1. the reaction Ir(hfac)(CO)2* → Ir(CF3C(O)CC(CF3)O)(CO)2* + H* on Ir(111) precovered with 23.0 B per nm², 1.61 nm² cell, hfac: hexafluoroacetylacetonate: harmonic transition-state theory on r2SCAN+rVV10//rev-vdW-DF2 (remark: the same calculation in rev-vdW-DF2 missed its lab check on clean surfaces' barriers; the layer has a lower arrangement that the search missed; the surface itself rearranges; the layer rearranges into a higher form than its reference, and a lower one may exist; the search may have missed a lower arrangement of the layer; may be too fast, as any rise to the separated fragments isn't counted) log₁₀ of the surface reaction probability per collision from the gas phase at 300 °C 0.0
2. the reaction NH3* → NH2* + H* on Mo(321) precovered with 1.2 PhEt per nm², 1.67 nm² cell, PhEt: ethylbenzene: harmonic transition-state theory on optB88-vdW//rev-vdW-DF2 (remark: the same calculation in rev-vdW-DF2 missed its lab check on clean surfaces' barriers; any barrier to entering the layer is left out) log10 of the reactive sticking probability at 300 °C, assuming no blocking by the layer 0.0
3. conversion of adsorbed CH3CH2I to adsorbed CH3CHI plus adsorbed hydrogen on Ru(0001) covered beforehand by 1.3 DMBD per nm², 1.59 nm² cell, dmbd: 2,3-dimethylbutadiene: harmonic transition-state theory on RPBE//rev-vdW-DF2 (remark: any barrier to entering the layer is left out; only an estimate, as no saddle converged; further bonds break past the saddle) log10 of the reactive sticking probability at 300 °C, assuming no blocking by the layer -14.1
4. the reaction CH3CH2OH* → CH2CH2OH* + H* on Rh(111) precovered with 1.9 acac per nm², 1.57 nm² cell, acac: acetylacetonate: harmonic transition-state theory on r2SCAN+rVV10//rev-vdW-DF2 (remark: the same calculation in rev-vdW-DF2 missed its lab check on clean surfaces' barriers; any barrier to entering the layer is left out; the slab's lower magnetic state isn't used) log10 of the reactive sticking probability at 300 °C, assuming no blocking by the layer -0.9